Computed values

When a Zn atom (bonded to 4 O; 3.59 Å from the defect) at interstitial H (charge -1; as a hydroxyl; nearest metals Zn at 2.2 Å, Zn at 2.3 Å, Ga at 2.4 Å, In at 2.7 Å and In at 3.0 Å) in InGaZnO₄ (amorphous) is calculated with LAK on r2SCAN geometries (remark: such values missed their lab check; a learned potential made the glass; it may ionize in a larger cell; metals trap two of the electrons, and in HSE06 such forms are almost never as stable as charge +1; includes a lasting rearrangement of the glass), the ⁶⁷Zn quadrupolar coupling constant C_Q is -26.3 MHz.
We ran LAK on r2SCAN geometries on a Zn atom (bonded to 4 O; 3.21 Å from the defect) at interstitial H (charge -1; as H on metal; nearest metals Zn at 1.6 Å, Zn at 1.7 Å, Zn at 3.2 Å, Zn at 3.2 Å and Zn at 3.2 Å) in amorphous Ga-Zn-O with Ga:Zn = 1:5 (remark: such values missed their lab check; a learned potential made the glass; usually not the lowest form at this charge) and found that its ⁶⁷Zn quadrupolar coupling constant C_Q is 19.5 MHz.
When a Zn atom (neighbours O at 1.79, 1.92 and 1.98 Å; nearest metal Zn at 2.58 Å; 2.53 Å from the defect) at an O vacancy (charge +2; the missing O was bonded to 4 Zn; nearest metals Zn at 2.4 Å, Zn at 2.5 Å, Zn at 2.5 Å, Zn at 2.6 Å and Zn at 2.8 Å) in amorphous In-Zn-O with In:Zn = 1:3 is calculated with LAK on r2SCAN geometries (remark: such values missed their lab check; a learned potential made the glass), the ⁶⁷Zn quadrupolar coupling constant C_Q is 50.7 MHz and the electric field gradient asymmetry parameter is 0.72.
When a Zn atom (bonded to 5 O at 1.94 to 2.21 Å) in In-Ga-Zn oxide (amorphous, 1:1:4 metal atomic ratio) (pristine, quenched model 3) is calculated with r2SCAN (remark: such values missed their lab check; a learned potential made the glass), the ⁶⁷Zn quadrupolar coupling constant C_Q is 18.2 MHz and the electric field gradient asymmetry parameter is 0.40.
When a Zn atom (bonded to 4 O; to 5 O without the defect; 2.29 Å from the defect) at an O vacancy holding two H (charge 0; as two H on metals; the missing O was bonded to 2 In and 2 Zn; nearest metals In at 2.1 Å, Zn at 2.2 Å, Zn at 2.3 Å, In at 2.3 Å and Zn at 3.3 Å) in amorphous In-Zn-O with In:Zn = 2:1 is calculated with LAK on r2SCAN geometries (remark: such values missed their lab check; a learned potential made the glass), the ⁶⁷Zn quadrupolar coupling constant C_Q is 25.7 MHz.
When a Zn atom (bonded to 3 O; 3.27 Å from the defect) at an O vacancy holding one H (charge +1; as H on metal; the missing O was bonded to 1 In, 1 Ga and 1 Zn; nearest metals Ga at 1.8 Å, Zn at 2.0 Å, In at 2.5 Å, Zn at 3.3 Å and In at 3.8 Å) in In-Ga-Zn oxide (amorphous, 5:1:6 metal atomic ratio) is calculated with HSE06 on r2SCAN geometries (remark: such values missed their lab check; a learned potential made the glass), the ⁶⁷Zn quadrupolar coupling constant C_Q is 50.8 MHz.
When a Zn atom (bonded to 4 O and 1 H; to 4 O without the defect; 1.86 Å from the defect) at interstitial H (charge -1; as H on metal; nearest metals In at 1.8 Å, Zn at 1.9 Å, In at 2.7 Å, Zn at 2.8 Å and Zn at 3.6 Å) in In-Ga-Zn oxide (amorphous, 5:1:3 metal atomic ratio) is calculated with LAK on r2SCAN geometries (remark: such values missed their lab check; a learned potential made the glass; usually not the lowest form at this charge), the ⁶⁷Zn quadrupolar coupling constant C_Q is -10.9 MHz.
When a Zn atom (bonded to 4 O; 2.83 Å from the defect) at interstitial H (charge -1; as H on metal; nearest metals Zn at 1.5 Å, In at 2.2 Å, Zn at 2.5 Å, In at 2.6 Å and Zn at 2.8 Å) in amorphous In-Zn-O with In:Zn = 1:2 is calculated with r2SCAN (remark: such values missed their lab check; a learned potential made the glass; usually not the lowest form at this charge; includes a lasting rearrangement of the glass), the ⁶⁷Zn quadrupolar coupling constant C_Q is 18.8 MHz and the electric field gradient asymmetry parameter is 0.85.
When a Zn atom (bonded to 5 O at 1.90 to 2.49 Å) in In-Ga-Zn oxide (amorphous, 1:2:1 metal atomic ratio) (pristine, quenched model 1) is calculated with r2SCAN (remark: such values missed their lab check; a learned potential made the glass), the ⁶⁷Zn quadrupolar coupling constant C_Q is -28.0 MHz and the electric field gradient asymmetry parameter is 0.74.
We ran HSE06 on r2SCAN geometries on a Zn atom (bonded to 4 O; 3.40 Å from the defect) at an O vacancy holding two H (charge +2; as one H on metal and a hydroxyl; the missing O was bonded to 1 Ga and 3 Zn; nearest metals Ga at 1.9 Å, Zn at 1.9 Å, Zn at 2.1 Å, Zn at 2.8 Å and Zn at 3.3 Å) in amorphous Ga-Zn-O with Ga:Zn = 1:2 (remark: such values missed their lab check; a learned potential made the glass) and found that its ⁶⁷Zn quadrupolar coupling constant C_Q is -14.5 MHz.
We ran r2SCAN on a Zn atom (bonded to 4 O; 3.17 Å from the defect) at interstitial H (charge -1; as H on metal; nearest metals Ga at 1.6 Å, Zn at 1.9 Å, Zn at 2.3 Å, In at 3.0 Å and Zn at 3.2 Å) in In-Ga-Zn oxide (amorphous, 1:1:2 metal atomic ratio) (remark: such values missed their lab check; a learned potential made the glass; usually not the lowest form at this charge; includes a lasting rearrangement of the glass) and found that its ⁶⁷Zn quadrupolar coupling constant C_Q is 21.5 MHz and its electric field gradient asymmetry parameter is 0.81.
When a Zn atom (bonded to 4 O at 1.93 to 2.03 Å) in In-Ga-Zn oxide (amorphous, 1:3:2 metal atomic ratio) (pristine, quenched model 5) is calculated with r2SCAN with semicore states (remark: such values missed their lab check; a learned potential made the glass), the ⁶⁷Zn quadrupolar coupling constant C_Q is 18.8 MHz.
We ran LAK on r2SCAN geometries on a Zn atom (bonded to 4 O; 3.29 Å from the defect) at an O vacancy (charge +2; the missing O was bonded to 1 In and 2 Ga; nearest metals Ga at 2.6 Å, In at 2.7 Å, Ga at 2.8 Å, Zn at 3.3 Å and Ga at 3.3 Å) in In-Ga-Zn oxide (amorphous, 2:1:2 metal atomic ratio) (remark: such values missed their lab check; a learned potential made the glass; the sign means little, as η is near 1) and found that its ⁶⁷Zn quadrupolar coupling constant C_Q is -19.6 MHz.
When a Zn atom (bonded to 3 O; 2.52 Å from the defect) at interstitial H (charge -1; as a hydroxyl; nearest metals Zn at 2.4 Å, Zn at 2.5 Å, Ga at 2.8 Å, Ga at 2.9 Å and Zn at 2.9 Å) in amorphous In-Ga-Zn oxide (In:Ga:Zn = 1:3:6) is calculated with HSE06 on r2SCAN geometries (remark: such values missed their lab check; a learned potential made the glass; it may ionize in a larger cell; metals trap two of the electrons, and in HSE06 such forms are almost never as stable as charge +1), the ⁶⁷Zn quadrupolar coupling constant C_Q is -22.9 MHz.
When a Zn atom (bonded to 4 O at 1.98 to 2.08 Å) in amorphous In-Ga-Zn oxide (In:Ga:Zn = 2:1:1) (defect-free, quenched sample 5) is calculated with HSE06 on r2SCAN geometries (remark: such values missed their lab check; a learned potential made the glass), the ⁶⁷Zn quadrupolar coupling constant C_Q is 12.9 MHz.